DFT results

crystal	symmetry	measured	theory	computed least direct gap with spin-orbit coupling [eV]
PbLi2GeSe4	I-42m	-	r2SCAN	1.31
TlSbSe2	P21/m	TlSbSe2 (monoclinic, P21): band gap = 0.82 eV (single crystal)	r²SCAN+rVV10	0.73
Ba2Tl2S3	C2/m	-	r²SCAN+rVV10	1.69
Sn2NiFeTa2	I-42d	-	r2SCAN	1.06
Sn2Sr5P6	Pbam	-	r²SCAN+rVV10	0.45
SrCa2I6	C2/m	-	r²SCAN+rVV10	3.80
LiCuI2	I-42d	-	r²SCAN+rVV10	2.64
RbAuI2Br	C2/m	-	r²SCAN+rVV10	0.42
Sn2Zn2Na3Rb	Pm	-	r2SCAN	0.40
Ga2IrMg	P21/c	-	r2SCAN	0.25
PtBa3Sb2	Pnma	-	r²SCAN+rVV10	0.32
SnScAgS3	Cmcm	-	r2SCAN	1.55